DFT results

[HSE06] hexagonal Nb₅Si₃, rhenium-on-silicon substitution (Re_Si), 1/12 substitution: density of states within about 0.4 eV of the Fermi energy = 0.438 states/eV per atom
[rVV10] TiSbSe₄ (C2/m): frequency of the lowest Γ-point optical mode (negative values denote imaginary frequencies) = -38.39 1/cm
[PET-OMAD-S (machine-learned potential)] PdMoTiHf (P4mm): arithmetic mean of the Voigt and Reuss shear moduli = 49.63 GPa, VRH Young's modulus = 134.5 GPa, elastic stiffness coefficient c11 = 211.5 GPa, elastic stiffness coefficient c12 = 134.3 GPa, elastic stiffness coefficient c13 = 115.2 GPa, elastic stiffness coefficient c33 = 237.1 GPa
[PBEsol] Al₄Co₆Rh₅Ag (Cm): average bond length from Rh to its 13 closest atoms = 2.669 angstrom, average bond length from Ag to its 13 closest atoms = 2.690 angstrom
[r2SCAN] In₂Ir (I4/mcm), (101) facet, film thickness 10.7 Å: E_surf = 0.82 J/m²
[HSE06] Ag₂TeS (Cmc2₁), (110) facet, film thickness 12.2 Å (remark: doubtful: it includes the strain energy of another functional's geometry): E_surf = 0.31 J/m²
[r2SCAN] Ir₄Ta₂ScYSb₂P₂ (Pm): harmonic mean of the directional hole effective masses = 0.662 m₀, E_mix (ref. YScTa₂Ir₄Sb₄ and YScTa₂Ir₄P₄, both Pm) = 39.01 meV/atom
[LDA] TiTl₂LiCl₆ (R3̄), (101̄0) facet, film thickness 4.0 Å: net magnetization = 0.10 Bohr magnetons per atom
[PET-OMAD-S (machine-learned potential)] Mo₃TaGe₄Si₄ (Pm): bulk modulus = 175 GPa
[LDA] orthorhombic PbCsCl₃ (Pnma), aluminum-on-lead substitution (Al_Pb), doped with 25% aluminum (remark: doubtful): total spin magnetic moment of the cell = 0.251 μ_B, largest local magnetic moment (spin contribution) = 0.097 μ_B
[MS-PBEl] Sb₂Te₅ (C2/m), two-dimensional (2D) nanosheet, 1 monolayer (remark: doubtful: it includes the strain energy of another functional's geometry): ΔEf = -0.01 eV atom⁻¹
[PET-OMat-S (machine-learned potential)] Pt₄La₃Ge₂Si₂ (Immm), neutral platinum vacancy (V_Pt) (4-fold site), 33 atoms per supercell, pure elements as reference: E_f = 1.95 eV
[DD-r2SCANH] geikielite (TiMgO₃) (R3̄), bismuth-on-magnesium substitution (Bi_Mg), 1/8 substitution: computed widest band gap in the vicinity of the Fermi level = 2.621 eV, computed HOMO-LUMO energy gap ΔEHL = 2.095 eV, total spin magnetic moment of the cell = 1 μ_B, largest local magnetic moment (spin contribution) = 0.649 μ_B; vs measured: undoped TiMgO3 (R-3): band gap 3.7 eV (298 K)
[r2SCAN] triclinic NbBiO₄, iron-on-bismuth substitution (Fe_Bi) (7-fold site), 1/4 substitution: substitution energy E_sub = 0.64 eV
[r2SCAN+D3(BJ)] Al₂B₄N₅P (R3): computed electronic band gap = 1.98 eV
[TM] Zn₂AgZr (Fm3̄m): density of states within about 0.4 eV of the Fermi energy = 0.423 states/eV per atom
[PBEsol] W₂PbK₂O₈ (R3̄m): harmonic mean of the directional hole effective masses = 1.121 m₀
[HSE06] Au₂Sb (P6₃/mmc), (112̄0) facet, film thickness 6.2 Å: workfunction = 4.64 eV
[r2SCAN+SOC] MgY3Ag4 (P4/mmm), In substituting for Ag, 1 in 16 (remark: doubtful: it includes the strain energy of another functional's geometry): substitution energy E_sub = -0.61 eV
[PBEsol] In₂CuAg₂Au₃ (Cm) (remark: without LO-TO splitting): top zone-centre optical mode = 192 1/cm
[PBEsol] ZnCd₃S₃Se (Cm), copper-on-zinc substitution (Cu_Zn), 1/4 substitution (remark: doubtful: the moment doesn't fit the electron count, so bands are partly filled on this k-mesh): total spin magnetic moment of the cell = 0.555 μ_B, largest local magnetic moment (spin contribution) = 0.163 μ_B
[LDA] VAu3 (P4/nmm), (100) surface, 4.7 Å film (remark: doubtful: it includes the strain energy of another functional's geometry): E_surf = 1.86 J/m²
[SevenNet-0 (machine-learned potential)] AlCuRhSc (F4̄3m): ΔEf = -0.76 eV atom⁻¹
[PBEsol] BiTl₅Se₄ (C2/m), (010) facet, film thickness 8.6 Å: E_surf = 0.31 J/m²
[HISS] In₄AuIrCa₂ (Pm): computed electronic band gap = 0.00 eV
[optB88-vdW] ZnCd₄Se₂Te₃ (Imm2): CBM effective mass = 0.05 m₀
[HSE06] Sr₂Ba₅, film with its surfaces parallel to the (112̄0) planes, t_film ≈ 10 Å, surface ∥ parent {110}_cubic, outermost Ba → La: computed electronic band gap = 0.00 eV
[PBEsol] KAu3Sn3 (Pmmn), (010) surface, 11.5 Å film: density of states within about 0.2 eV of the Fermi energy = 0.376 states/eV per atom
[HSE06] Ga₂STe₂ (Imm2), (100) facet, film thickness 8.2 Å: computed minimum direct band gap = 2.396 eV
[r2SCAN] Ge₂PN₃ (P2₁): average volume per atom = 12.2 A^3/atom
[r2SCAN] FeCaGe₂O₆ (C2/c), (001) facet, film thickness 10.4 Å: largest local magnetic moment (spin contribution) = 3.514 μ_B
[WC] Au₂TaZr₇C₄As₂ (Cm), short dopant–dopant distance (remark: doubtful: it includes the strain energy of another functional's geometry): energy of the pair relative to the two isolated defects = -0.005 eV